DFT results

HISS predicts that ZrTi3S8 (R-3m) (at 1.5 GPa) has a calculated energy gap of 0.68 eV.